Calculated properties

When rhombohedral Ta₃TiSc₄N₈ [R3̄m] is calculated with r²SCAN, the real part of the relative permittivity at 633 nm is -12 and the imaginary part of the dielectric function at 633 nm is 5.8.

We ran r2SCAN+rVV10 on Rb4Zn7As7 [Cmcm] and found that its real part of the relative permittivity at 633 nm is 10 and its imaginary part of the dielectric function at 633 nm is 3.3.

We ran r²SCAN on orthorhombic AlGa₂Mo₁₂Si [Pmmm] and found that its real part of the relative permittivity at 633 nm is 4.5 and its imaginary part of the dielectric function at 633 nm is 32.

We ran r²SCAN on PdPt5Cu6 [P2/m] and found that its real part of the relative permittivity at 633 nm is -12 and its imaginary part of the dielectric function at 633 nm is 17.

When tetragonal Ga₁₆Ir₃Y₄ [P4/mmm] is calculated with r²SCAN, the real part of the relative permittivity at 633 nm is 4.3 and the imaginary part of the dielectric function at 633 nm is 30.

We ran r²SCAN on hexagonal In₃PtPd₂Mg₃ [P6̄2m] and found that its real part of the relative permittivity at 633 nm is -14 and its imaginary part of the dielectric function at 633 nm is 18.

We ran r2SCAN+rVV10 on rhombohedral Pd₃Se₄ [R3̄m] and found that its real part of the relative permittivity at 633 nm is -17 and its imaginary part of the dielectric function at 633 nm is 21.

We ran r²SCAN on tetragonal CuFe₃Hf₄ [P4/mmm] and found that its real part of the relative permittivity at 633 nm is 5.5 and its imaginary part of the dielectric function at 633 nm is 17.

When monoclinic PtRuTi [Cm] is calculated with r²SCAN, the real part of the relative permittivity at 633 nm is 10 and the imaginary part of the dielectric function at 633 nm is 37.

We ran r²SCAN on tetragonal ordered Mg₀.₇₅Zn₀.₂₅Ga₃ [P4/mmm] and found that its real part of the relative permittivity at 633 nm is -49 and its imaginary part of the dielectric function at 633 nm is 20.

When orthorhombic ScLaC [Pmmn] is calculated with r2SCAN+rVV10, the real part of the relative permittivity at 633 nm is 6.1 and the imaginary part of the dielectric function at 633 nm is 12.

When NiCu [Pmmn] is calculated with r²SCAN, the real part of the relative permittivity at 633 nm is -10 and the imaginary part of the dielectric function at 633 nm is 19.

We ran r²SCAN on tetragonal Pt₅PdCo₄ [P4/mmm] and found that its real part of the relative permittivity at 633 nm is -12 and its imaginary part of the dielectric function at 633 nm is 27.

When SrMgRhZn2 [P4/mmm] is calculated with r²SCAN, the real part of the relative permittivity at 633 nm is 4.6 and the imaginary part of the dielectric function at 633 nm is 10.

We ran r²SCAN on orthorhombic La₄As₃O₄ [Amm2] and found that its real part of the relative permittivity at 633 nm is 6.1 and its imaginary part of the dielectric function at 633 nm is 4.1.

When C14 Fe₂Zr [P6₃/mmc] is calculated with r²SCAN, the real part of the relative permittivity at 633 nm is 1.1 and the imaginary part of the dielectric function at 633 nm is 31.

We ran r²SCAN on tetragonal Zn₃CuPd₁₂ [P4/mmm] and found that its real part of the relative permittivity at 633 nm is -10 and its imaginary part of the dielectric function at 633 nm is 17.

We ran r²SCAN on monoclinic Zn₃Ni₂Zr₂ [C2/m] and found that its real part of the relative permittivity at 633 nm is -5.1 and its imaginary part of the dielectric function at 633 nm is 19.

When tetragonal AuPt₄La₂Ge₃ [P4̄m2] is calculated with r²SCAN, the real part of the relative permittivity at 633 nm is -1.3 and the imaginary part of the dielectric function at 633 nm is 11.

We ran r²SCAN on tetragonal SnPd₁₂Y₃ [P4/mmm] and found that its real part of the relative permittivity at 633 nm is 6.5 and its imaginary part of the dielectric function at 633 nm is 20.

We ran r²SCAN on monoclinic BiSn₄In₇ [C2/m] and found that its real part of the relative permittivity at 633 nm is -33 and its imaginary part of the dielectric function at 633 nm is 29.

When tetragonal Pd₂Rh₅Ru [I4/mmm] is calculated with r²SCAN, the real part of the relative permittivity at 633 nm is -33 and the imaginary part of the dielectric function at 633 nm is 31.

When rhombohedral Ir₈La₃Sr [R3m] is calculated with r²SCAN, the real part of the relative permittivity at 633 nm is -13 and the imaginary part of the dielectric function at 633 nm is 35.

When hexagonal Ni₉BaAs₅ [P6₃/mmc] is calculated with r²SCAN, the real part of the relative permittivity at 633 nm is -2.4 and the imaginary part of the dielectric function at 633 nm is 19.